Computed values

rev-vdW-DF2 gives the reaction Al(C2H5)2(acac)* → Al(C2H5)(acac)* + C2H5* on Al/Cu-terminated θ-CuAl2(101) (acac: acetylacetonate) (remark: the saddle has no imaginary mode on a rigid slab; the surface itself rearranges; the barrier may be too low, as DFT didn't follow the whole path; the barrier may be far too high, as the path may not begin at the reactant's lowest pose) a transition-state Al–C bond length for the bond being broken of 2.36 Å, a net QTAIM charge on the adsorbate in the transition state of -1.39 e and a zero-point energy correction to the forward activation energy of -0.02 eV.